Formula; Space group; Case; Functional; Strain energy E_s [meV per atom]; Mean in-plane normal stress in the tension-positive convention [GPa]
Hf5Ge3 (hafnium germanide); #193; ε_biax = -1% in the (10-10) plane; PET-OMat-S (machine-learned potential); 2.816; -2.336